First-principles data

[r2SCAN] KTP-type KSnO5P: theoretical electronic band gap = 4.1 eV
[r2SCAN] AgPd3Ca2 in P63/mmc, no. 194: absolute value of the nuclear quadrupole coupling constant of palladium = 166 MHz, position of the highest-frequency peak in the palladium NQR spectrum = 49.6 MHz, silver electric field gradient (Vzz) = -11.5 ×10²¹ V/m², EFG asymmetry (Ag) = 0.00
[r2SCAN] Zn3IrSc4 in P4/mmm, no. 123: Sc 3d PDOS at EF (states/eV/Sc atom) = 0.86, Ir 5d PDOS at EF (states/eV/Ir atom) = 0.29, Zn 3d PDOS at EF (states/eV/Zn atom) = 0.018
[r2SCAN+rVV10] AgNb3VS8 in R3m: silver electric field gradient (Vzz) = -11.1 ×10²¹ V/m², EFG asymmetry (Ag) = 0.00, vanadium electric field gradient (Vzz) = -6.77 ×10²¹ V/m², EFG asymmetry (V) = 0.00, absolute value of the nuclear quadrupole coupling constant of vanadium = 8.51 MHz, position of the highest-frequency peak in the vanadium NQR spectrum = 1.82 MHz
[r2SCAN] Sr2NiIr3As4 in P-4m2: Fermi-level DOS including spin-orbit effects = 0.49 per eV per atom
[r2SCAN+U] Sn2NpNaI8 in P2/m, no. 10: V/N = 43 A^3/atom
[r2SCAN shifted to the HSE06 gap] Gd6PoO12 in R-3, no. 148: refractive index in the long-wavelength limit = 2.06, high-frequency dielectric constant = 4.24, 589 nm refractive index = 2.13, long-wavelength Δn = 0.011, optical birefringence at 589 nm = 0.008, direct optical absorption onset E_onset at 1 μm⁻¹ = 2.78 eV
[r2SCAN] InAgBa2 in P4/mmm, no. 123: Ba 5p orbital occupancy per atom = 6.0, occupied Ba 5p band center relative to the Fermi level = -14.11 eV, Ag 4d orbital occupancy per atom = 9.9, occupied Ag 4d band center relative to the Fermi level = -4.65 eV, In 5s orbital occupancy per atom = 1.7, occupied In 5s band center relative to the Fermi level = -4.90 eV
[r2SCAN] Pt4Mg in I4/m, no. 87: ρλ figure of merit along the worst transport axis = 15.3 ×10⁻¹⁶ Ω m², current spin polarisation P = 7 %
[r2SCAN] CrTa3S6 in P6322: chromium electric field gradient (Vzz) = -2.07 ×10²¹ V/m², EFG asymmetry (Cr) = 0.00, absolute value of the nuclear quadrupole coupling constant of chromium = 7.51 MHz, position of the highest-frequency peak in the chromium NQR spectrum = 3.76 MHz, sulfur electric field gradient (Vzz) = 3.70 ×10²¹ V/m², EFG asymmetry (S) = 0.14
[r2SCAN+rVV10] Mn2EuSb2 in P-3m1, no. 164: ε2^inter(0.5 eV) = 7.4, ε2^inter(0.75 eV) = 5.9, ε2^inter(1 eV) = 3.9, ε2^inter(1.25 eV) = 4.2, ε2^inter(1.5 eV) = 5.0, ε2^inter(2 eV) = 9.3
[r2SCAN+rVV10] Eu4As2O in I4/mmm, no. 139: enthalpy of formation = -1.9 eV per atom